* baddeleyite-type hafnia, point defect Fe<sub>Hf</sub>, charge +1, spin 5/2, about C1 symmetry, nucleus: Fe with 6 O at 1.80 to 2.21 Å, part of the defect and with the most spin: r²SCAN on HSE06 geometries (remark: transition-metal guests' couplings missed their lab check; the orbital term is left out, and may be large) A<sub>iso</sub>(⁵⁷Fe) -9.09 MHz, axial component T of the ⁵⁷Fe hyperfine tensor (A∥ = a<sub>iso</sub> + 2T) 2.59 MHz